According to HSE06 (partly with r2SCAN force constants) + T-matrix and Boltzmann transport, V on C's site in 4H-SiC in P63mc (4H polytype, quasi-cubic (k) C site, neutral, 3 unpaired electrons, V relaxed off the site, like an interstitial beside a vacancy, 1e20 defects/cm³, averaged over directions) (remark: the same calculation in r2SCAN missed its lab check; leaves out scattering by the defect's spin or reorientation; from a small supercell, whose images affect the defect strongly) has a lattice thermal conductivity reduction at room temperature of 61 % and a thermal resistivity increment ΔW (300 K) of 3.3 m K/kW.
At the rev-vdW-DF2 level, Rh(cyclo[CH2CHCHCHCHCH])/Rh(211) (remark: this method missed its lab check) shows an E_form (ref. Rh(s), CH4(g), H2(g)) of 4.18 eV.
According to ωB97X-D3(BJ), the pre-reaction complex of the gas-phase oxidative addition Co(CO)2(NO) + CH3CH2I → Co(C2H5)I(CO)2(NO) (total electron spin 0) (remark: spin-contaminated) has a C–I distance (bond broken in the reaction) of 2.13 Å, a Mayer bond order (MBO) of the C–I bond cleaved during the reaction of 1.01, a separation of the cobalt and carbon atoms between which the reaction forms a bond of 3.53 Å, a MBO(Co–C) for the bond formed during the reaction of 0.00, a separation of the cobalt and iodine atoms between which the reaction forms a bond of 2.62 Å and a MBO(Co–I) for the bond formed during the reaction of 0.47.
According to rev-vdW-DF2 on r2SCAN+rVV10 geometries, the reaction Si-CH3 + HF → Si-F + CH4 of one molecule with one Si-CH3 bond in OSG (SiCOH) with two methyl groups per three Si atoms (modeled as Si27C18O45H54) (one bond chosen for a low TS, 1.83 Å long, coordination 3 O + 1 C at the attacked Si and 3 H + 1 Si at the leaving C, angles to the bond at that C 110°, 111°, 113°) (remark: barely checked against measurements; the glass is a bond-switching model; probably about 0.2 eV too low, to judge by coupled cluster on molecules) has a saddle-point energy (isolated molecule + pristine glass taken as zero) of 1.29 eV and a transition-state energy above the molecule's lowest state beside the bond of 1.67 eV.
At the scalar-relativistic LDA level, an isolated pair of neutral Al and Tl atoms (lowest electronic state found, relative to the separate atoms) (remark: not checked against measurements; lacks spin-orbit coupling, which matters here) shows a potential energy of interaction with the atoms 1.6 Å apart of 9.578 eV, a potential energy of interaction with the atoms 1.8 Å apart of 3.227 eV, a potential energy of interaction with the atoms 2 Å apart of 0.217 eV, a potential energy of interaction with the atoms 2.2 Å apart of -1.140 eV and a potential energy of interaction with the atoms 2.4 Å apart of -1.661 eV.
According to RPBE//r2SCAN+rVV10, the surface of amorphous HfO2, initially clean, with HCl adsorbed at an areal density of 10.0 nm⁻² (1.20 nm² supercell) (remark: a rebuilt layer, which a real surface needn't reach; one patch of a glass that a learned potential made) has a modification-induced vacuum level shift, measured against the potential deep inside the slab of 0.96 eV.
At the HSE06 + transition-state theory with r2SCAN prefactors level, oxygen vacancy (V_O) in a-Ga2O3 (180-atom cell, configuration 2) (remark: a learned potential made the glass; not checked against measurements) shows an effective activation energy of defect diffusion, charge state +2, 100 to 400 °C of 1.81 eV and a log10 of the pre-exponential factor of the diffusion coefficient in cm²/s, q = +2, from 100 to 400 °C of -1.6.
At the optB88-vdW//rev-vdW-DF2 level, SiCl3CH3* dissociation to CH3* + SiCl3* on NbSi2(10-12)-Si (remark: not checked against measurements) shows a reaction energy relative to isolated adsorbed species, without coadsorbate interactions of -0.44 eV.
At the r2SCAN+rVV10 level, one NH3 molecule in amorphous SiOCN with 11% H (modelled as Si40O40N18C10H14) (at one cell's bottleneck, in a ring of 10 Si, 3 N and 7 O atoms, centred 2.12 Å from the nearest atom of the undisturbed glass, closest contact H to H 1.96 Å) (remark: the glass is a bond-switching model) shows a length of the diffusive jump over the energy barrier of 2.6 Å, a net displacement of the most displaced host atom in the barrier-crossing event of 0.3 Å, a migration energy Em for that individual jump from its shallower side, computed with coarser settings of 0.00 eV and a migration energy Em for that individual jump from its deeper side, computed with coarser settings of 0.41 eV.
According to r2SCAN on r2SCAN+rVV10 geometries, an O atom (in CO; bonded to C) of reacted CoCp(CO)2 (split into C6H5CoO (on Ir) and CO (on Ir)) on Ir(111)-(2×2) with 0.25 ML of O in fcc sites (adsorbed at a surface density of 0.98 × 10¹⁴ per cm²) (remark: other products may be lower) has an atoms-in-molecules (AIM) charge on O in the ground state of -1.14 e, a Bader charge of O with the core hole (hole charge included) of -0.71 e and a core-hole-induced increase in the adsorbate's Bader electron count (overestimates CT) of 0.95.
At the ωB97M-V//r2SCAN+rVV10 level, HCl adsorbed on Si(100)-(2×1), with one NH2 and one H on each dimer, and every NH2 on the same side of the row (coverage 0.85 per nm², intact) (remark: not checked against measurements; at best metastable, as a reacted form is lower in r2SCAN+rVV10) shows an adsorption energy (negative if bound) of -0.22 eV.
According to r2SCAN-D4//PBE0-D3(BJ), the gas-phase reaction Cu(hfac)(PMe3) → Cu(hfac) + PMe3 (hfac: hexafluoroacetylacetonato) (remark: this method missed its lab check) has an enthalpy of bond dissociation at 298 K of 220.9 kJ/mol.
According to TASK on r2SCAN geometries, Bi-doped Si (Fd-3m, 3.9×10²⁰ cm⁻³, 0.781 at.% substitutional Bi) (periodically doped with neutral impurities, r2SCAN cell parameters from before doping, excluding SOC) (remark: not checked against measurements) has an Ω_cell × rms electron–dopant matrix element Mkk′ for k and k′ 0.58 Å⁻¹ apart at 0.04 eV from the band edge of 68 eV Å³.
According to r2SCAN+rVV10//rev-vdW-DF2, the surface reaction cyclo[CH2CH2CH2CH2CH2CH2](ads) → cyclo[CH2CH2CH2CH2CH2CH](ads) + H(ads) on Ni(111) (remark: not checked against measurements) has a reaction energy relative to isolated adsorbed species, without coadsorbate interactions of 0.27 eV.
According to r2SCAN+rVV10, an unsupported 6-cation-layer Hf0.5Zr0.5O2 (001) slab cleaved from the tetragonal P42/nmc phase (indexed with a = 3.6 Å, b = 3.6 Å, c = 5.2 Å, alternating Hf/Zr planes, (1×2) surface cell, unpassivated) (remark: not checked against measurements; it may have no barrier to the lower form; only metastable; the k-mesh can miss a band edge) has an ionisation potential averaged over the two faces of 7.61 eV, an electron affinity E_vac − EC (avg. of both sides) of 3.54 eV and a theoretical band-gap energy (counting any surface states) of 4.07 eV.
According to r2SCAN+rVV10, t-phase Hf0.5Zr0.5O2 (space group P42/nmc) (+1% biaxial strain relative to the polar phase's (011) plane, lowest-energy orientation for this phase, one Hf16Zr16O64 SQS cell) has an effective coordination number of hafnium of 6.1, a mean bond length at Hf sites of 2.125 Å, an effective coordination number of zirconium of 6.2, a mean bond length at Zr sites of 2.143 Å, an effective coordination number of oxygen of 3.1 and a mean bond length at O sites of 2.133 Å.